First-principles data

rhombohedral PdCoO2 (0001)/rhombohedral InGaZnO4 (11-20) junction / r²SCAN+rVV10 (remark: this method failed a lab check: work of separation) / work of separation 2.55 J/m²